Calculated properties

formula  system  theory  remark  gallium-71 quadrupolar coupling C_Q [MHz]
amorphous phase of InGaZnO4 (3 K/ps quench)  Ga atom (bonded to 5 O at 1.91 to 2.14 Å), pristine, quenched model 3  HSE06 on r2SCAN geometries  such values missed their lab check; a learned potential made the glass  -20.7